{"formula": "(101)-oriented alpha-cristobalite SiO2 with a silanol number of 4.9 OH/nm2 (all single silanols)", "case": "reaction O-H* + GeCl4 + MeNH2 → O-GeCl3* + MeNH2·HCl (first ligand exchange), 1.63 nm² surface cell", "xc": "HSE06-D3(BJ)//r2SCAN+rVV10", "remark": "not checked against measurements", "ΔE_coads, both molecules before reaction, negative if bound [eV]": -1.43, "overall reaction energy ΔE (isolated reactants → isolated products) [eV]": -0.56, "ΔE from infinitely separated reactants to infinitely separated products for the best of the sites tested [eV]": -0.66, "pre-desorption reaction energy E_rxn (vs. separated reactants) [eV]": -1.95, "ΔE_des (gaseous product) [eV]": 1.39}